Calculated properties

Within vdW-DF-cx, Fe2Pd4CuPt [Cmmm] (remark: doubtful: it includes the strain energy of another functional's geometry) is found to have an energy of mixing from FePd2Cu and FePd2Pt in the I4/mmm structure of 3.694 meV/atom.